Computed values

Crystal	Symmetry	Theory	Formation energy [eV atom⁻¹]	measured
Mg$_{2}$SeTe	R3m	HSEsol	-1.2	-
1T-TiS2	P-3m1	r²SCAN+rVV10	-1.5	formation enthalpy -407.1 kJ/mol (hexagonal, 298 K)
Cd2ZnSe3	Cmc21	r2SCAN	-0.8	-
SSeSn$_{2}$	P2$_{1}$/m	r²SCAN+rVV10	-0.5	-